Simulation summary

At the r²SCAN level, an In atom (neighbours O at 2.04, 2.11, 2.13, 2.16 and 2.21 Å; nearest metal Ga at 2.99 Å; 4.44 Å from the defect) at an O vacancy (charge +1; the missing O was bonded to 2 Ga and 1 Zn; nearest metals Ga at 1.6 Å, Ga at 2.0 Å, Zn at 2.3 Å, Zn at 3.5 Å and Ga at 3.6 Å) in a-In–Ga–Zn–O with cation ratio In:Ga:Zn = 1:1:2 (remark: not checked against measurements; a learned potential made the glass; this method's Ga and In couplings were 30 to 70% too small in two measured radicals; the isotropic part lacks core polarization; this form is never the stable one in HSE06) shows an isotropic ¹¹⁵In hyperfine coupling of 60.1 MHz, a principal ¹¹⁵In hyperfine value (smallest in size) of 58.8 MHz, a principal ¹¹⁵In hyperfine value (middle in size) of 59.1 MHz and a principal ¹¹⁵In hyperfine value (largest in size) of 62.6 MHz.

According to LAK on r2SCAN geometries, an In atom (neighbours O at 2.14, 2.16, 2.18 and 2.22 Å; nearest metal Zn at 2.96 Å; 2.17 Å from the defect) at an O vacancy (charge +1; the missing O was bonded to 4 In; nearest metals In at 2.1 Å, In at 2.2 Å, In at 2.5 Å, In at 2.6 Å and In at 3.6 Å) in a-In–Ga–Zn–O with cation ratio In:Ga:Zn = 3:1:1 (remark: not checked against measurements; a learned potential made the glass; the structure isn't a minimum in HSE06; the isotropic part lacks core polarization; this form is never the stable one in HSE06) has an isotropic ¹¹⁵In hyperfine coupling of 1409 MHz, a principal ¹¹⁵In hyperfine value (smallest in size) of 1359 MHz, a principal ¹¹⁵In hyperfine value (middle in size) of 1361 MHz and a principal ¹¹⁵In hyperfine value (largest in size) of 1507 MHz.

At the LAK on r2SCAN geometries level, an In atom (neighbours O at 2.09, 2.11, 2.12 and 2.17 Å; nearest metal In at 3.16 Å; 2.32 Å from the defect) with the most spin in its sphere at an O vacancy (charge +1; the missing O was bonded to 3 In and 1 Zn; nearest metals In at 2.2 Å, In at 2.3 Å, Zn at 2.6 Å, In at 2.6 Å and Ga at 3.3 Å) in amorphous In-Ga-Zn oxide (In:Ga:Zn = 4:1:1) (remark: not checked against measurements; a learned potential made the glass; it may ionize in a larger cell; the isotropic part lacks core polarization; this form is never the stable one in HSE06) shows an isotropic ¹¹⁵In hyperfine coupling of 2162 MHz, a principal ¹¹⁵In hyperfine value (smallest in size) of 2113 MHz, a principal ¹¹⁵In hyperfine value (middle in size) of 2117 MHz and a principal ¹¹⁵In hyperfine value (largest in size) of 2255 MHz.

According to r²SCAN, an In atom (neighbours O at 2.07, 2.09, 2.10, 2.17 and 2.34 Å; nearest metal Ga at 3.26 Å; 5.02 Å from the defect) at an O vacancy (charge +1; the missing O was bonded to 1 In and 2 Ga; nearest metals Ga at 1.5 Å, Ga at 2.5 Å, In at 2.6 Å, In at 3.4 Å and Ga at 3.6 Å) in indium gallium oxide (amorphous, 1 In per 5 Ga) (remark: not checked against measurements; a learned potential made the glass; this method's Ga and In couplings were 30 to 70% too small in two measured radicals; the isotropic part lacks core polarization; this form is never the stable one in HSE06) has an isotropic ¹¹⁵In hyperfine coupling of 116 MHz, a principal ¹¹⁵In hyperfine value (smallest in size) of 112 MHz, a principal ¹¹⁵In hyperfine value (middle in size) of 112 MHz and a principal ¹¹⁵In hyperfine value (largest in size) of 122 MHz.

At the HSE06 on r2SCAN geometries level, an In atom (neighbours O at 2.10, 2.10, 2.12, 2.13, 2.37 and 2.52 Å; nearest metal In at 3.05 Å; 4.2 Å from the defect) at an O vacancy (charge +1; the missing O was bonded to 2 In and 2 Zn; nearest metals In at 1.8 Å, Zn at 2.0 Å, In at 2.6 Å, Zn at 3.0 Å and Zn at 3.0 Å) in indium zinc oxide (amorphous, 1 In per 2 Zn) (remark: not checked against measurements; a learned potential made the glass; this method's Ga and In couplings were 30 to 70% too small in two measured radicals; the isotropic part lacks core polarization; this form is never the stable one in HSE06) shows an isotropic ¹¹⁵In hyperfine coupling of 16.5 MHz, a principal ¹¹⁵In hyperfine value (smallest in size) of 15.1 MHz, a principal ¹¹⁵In hyperfine value (middle in size) of 15.6 MHz and a principal ¹¹⁵In hyperfine value (largest in size) of 18.7 MHz.

At the HSE06 on r2SCAN geometries level, an In atom (neighbours O at 2.06, 2.06, 2.13, 2.15 and 2.46 Å; nearest metal Zn at 2.77 Å; 2.12 Å from the defect) at an O vacancy (charge +1; the missing O was bonded to 3 In and 1 Zn; nearest metals Zn at 1.8 Å, In at 2.1 Å, In at 2.1 Å, In at 2.9 Å and In at 3.1 Å) in amorphous In-Zn oxide (In:Zn = 1:1) (remark: not checked against measurements; a learned potential made the glass; it may ionize in a larger cell; this method's Ga and In couplings were 30 to 70% too small in two measured radicals; the isotropic part lacks core polarization; this form is never the stable one in HSE06) shows an isotropic ¹¹⁵In hyperfine coupling of -33.5 MHz, a principal ¹¹⁵In hyperfine value (smallest in size) of -11.0 MHz, a principal ¹¹⁵In hyperfine value (middle in size) of -43.6 MHz and a principal ¹¹⁵In hyperfine value (largest in size) of -46.0 MHz.

According to HSE06 on r2SCAN geometries, an In atom (neighbours O at 2.07, 2.14, 2.20, 2.24, 2.40 and 2.51 Å; H at 2.13 Å; nearest metal In at 3.21 Å; 2.13 Å from the defect) at interstitial H (charge 0; as H on metal; nearest metals Zn at 1.7 Å, In at 2.1 Å, In at 2.7 Å, In at 3.1 Å and Ga at 3.3 Å) in non-crystalline InGaZnO4 (remark: a learned potential made the glass; the structure isn't a minimum in HSE06; this method's Ga and In couplings were 30 to 70% too small in two measured radicals; the isotropic part lacks core polarization; this form is never the stable one in HSE06) has an isotropic ¹¹⁵In hyperfine coupling of -206 MHz, a principal ¹¹⁵In hyperfine value (smallest in size) of -180 MHz, a principal ¹¹⁵In hyperfine value (middle in size) of -218 MHz and a principal ¹¹⁵In hyperfine value (largest in size) of -222 MHz.

At the HSE06 on r2SCAN geometries level, an In atom (neighbours O at 2.14, 2.16, 2.18, 2.30, 2.39 and 2.54 Å; nearest metal In at 3.04 Å; 4.88 Å from the defect) at an O vacancy (charge +1; the missing O was bonded to 3 In and 1 Ga; nearest metals In at 2.0 Å, In at 2.2 Å, In at 2.3 Å, Ga at 2.9 Å and Zn at 3.2 Å) in a-In–Ga–Zn–O with cation ratio In:Ga:Zn = 3:1:2 (remark: not checked against measurements; a learned potential made the glass; this method's Ga and In couplings were 30 to 70% too small in two measured radicals; the isotropic part lacks core polarization; this form is never the stable one in HSE06) shows an isotropic ¹¹⁵In hyperfine coupling of 52.3 MHz, a principal ¹¹⁵In hyperfine value (smallest in size) of 51.8 MHz, a principal ¹¹⁵In hyperfine value (middle in size) of 52.2 MHz and a principal ¹¹⁵In hyperfine value (largest in size) of 52.8 MHz.

At the LAK on r2SCAN geometries level, an In atom (neighbours O at 2.05, 2.13, 2.20 and 2.23 Å; nearest metal Zn at 2.82 Å; 2.13 Å from the defect) with the most spin in its sphere at an O vacancy holding one H (charge 0; as H on metal; the missing O was bonded to 2 In and 1 Zn; nearest metals Zn at 1.8 Å, In at 2.1 Å, In at 2.4 Å, Zn at 2.9 Å and Ga at 3.6 Å) in a-In–Ga–Zn–O with cation ratio In:Ga:Zn = 2:1:2 (remark: not checked against measurements; a learned potential made the glass; the isotropic part lacks core polarization; this form is never the stable one in HSE06) shows an isotropic ¹¹⁵In hyperfine coupling of 2978 MHz, a principal ¹¹⁵In hyperfine value (smallest in size) of 2879 MHz, a principal ¹¹⁵In hyperfine value (middle in size) of 2887 MHz and a principal ¹¹⁵In hyperfine value (largest in size) of 3168 MHz.

According to LAK on r2SCAN geometries, an In atom (neighbours O at 2.07, 2.11, 2.13 and 2.24 Å; nearest metal Ga at 2.81 Å; 2.77 Å from the defect) with the most spin in its sphere at an O vacancy holding one H (charge 0; as H on metal; the missing O was bonded to 3 In and 1 Ga; nearest metals Ga at 1.8 Å, In at 2.2 Å, In at 2.4 Å, In at 2.8 Å and Ga at 3.0 Å) in indium gallium oxide (amorphous, 1 In per 2 Ga) (remark: not checked against measurements; a learned potential made the glass; the isotropic part lacks core polarization; this form is never the stable one in HSE06) has an isotropic ¹¹⁵In hyperfine coupling of 2413 MHz, a principal ¹¹⁵In hyperfine value (smallest in size) of 2336 MHz, a principal ¹¹⁵In hyperfine value (middle in size) of 2341 MHz and a principal ¹¹⁵In hyperfine value (largest in size) of 2562 MHz.

At the HSE06 on r2SCAN geometries level, an In atom (neighbours O at 2.06, 2.15, 2.20, 2.22 and 2.52 Å; nearest metal Ga at 3.04 Å; 1.91 Å from the defect) with the most spin in its sphere at an O vacancy (charge +1; the missing O was bonded to 3 In and 1 Ga; nearest metals In at 1.9 Å, Ga at 2.2 Å, In at 2.7 Å, In at 3.4 Å and In at 3.6 Å) in amorphous In-Ga-Zn oxide (In:Ga:Zn = 2:1:1) (remark: not checked against measurements; a learned potential made the glass; this method's Ga and In couplings were 30 to 70% too small in two measured radicals; the isotropic part lacks core polarization; this form is never the stable one in HSE06) shows an isotropic ¹¹⁵In hyperfine coupling of 2128 MHz, a principal ¹¹⁵In hyperfine value (smallest in size) of 2057 MHz, a principal ¹¹⁵In hyperfine value (middle in size) of 2062 MHz and a principal ¹¹⁵In hyperfine value (largest in size) of 2265 MHz.

At the HSE06 on r2SCAN geometries level, an In atom (neighbours O at 2.14, 2.14, 2.16, 2.25 and 2.31 Å; nearest metal In at 3.29 Å; 4.64 Å from the defect) at an O vacancy (charge +1; the missing O was bonded to 1 In, 1 Ga and 2 Zn; nearest metals Ga at 1.6 Å, In at 2.1 Å, Zn at 2.2 Å, Zn at 2.9 Å and Zn at 2.9 Å) in a-In–Ga–Zn–O with cation ratio In:Ga:Zn = 5:1:6 (remark: not checked against measurements; a learned potential made the glass; it may ionize in a larger cell; this method's Ga and In couplings were 30 to 70% too small in two measured radicals; the isotropic part lacks core polarization; this form is never the stable one in HSE06) shows an isotropic ¹¹⁵In hyperfine coupling of 40.1 MHz, a principal ¹¹⁵In hyperfine value (smallest in size) of 39.0 MHz, a principal ¹¹⁵In hyperfine value (middle in size) of 39.2 MHz and a principal ¹¹⁵In hyperfine value (largest in size) of 42.2 MHz.